Calculated properties

* As1 Ga1, Mn on the Ga site, charge -1, spin 5/2, about Td symmetry, nucleus: Ga with 4 As at 2.44 to 2.46 Å, 8.03 Å from the atom with the most spin, mean of 12 alike: hybrid DFT (HSE06) (remark: the isotropic part lacks core polarization) gallium-69 hyperfine parameter along the principal axis of weakest coupling 1.49 MHz, gallium-69 hyperfine parameter along the principal axis of second-strongest coupling 1.49 MHz, largest-magnitude principal value of the ⁶⁹Ga hyperfine tensor 1.71 MHz
* beta-Ga2O3 (space group C2/m), Si on Ga's site next to Ti on Ga's site, charge +1, spin 1/2, on the Ga site with 4 O at a mean 1.84 Å and the Ga site with 6 O at a mean 2.00 Å, about Cs symmetry, nucleus: Ga with 4 O at 1.83 to 1.87 Å, 3.46 Å from the atom with the most spin, mean of 2 alike: hybrid DFT (HSE06) (remark: rough, as it's sensitive to the k-mesh; the isotropic part lacks core polarization) gallium-69 hyperfine parameter along the principal axis of weakest coupling 4.48 MHz, gallium-69 hyperfine parameter along the principal axis of second-strongest coupling 4.69 MHz, largest-magnitude principal value of the ⁶⁹Ga hyperfine tensor 6.18 MHz
* Ga1 N1, complex formed by Ge on the Ga site and Mn on the Ga site, charge 0, spin 5/2, about C1 symmetry, nucleus: Ga with 4 N at 1.89 to 2.01 Å, 3.18 Å from the atom with the most spin: hybrid DFT (HSE06) (remark: the isotropic part lacks core polarization) gallium-69 hyperfine parameter along the principal axis of weakest coupling 8.56 MHz, gallium-69 hyperfine parameter along the principal axis of second-strongest coupling 9.39 MHz, largest-magnitude principal value of the ⁶⁹Ga hyperfine tensor 10.7 MHz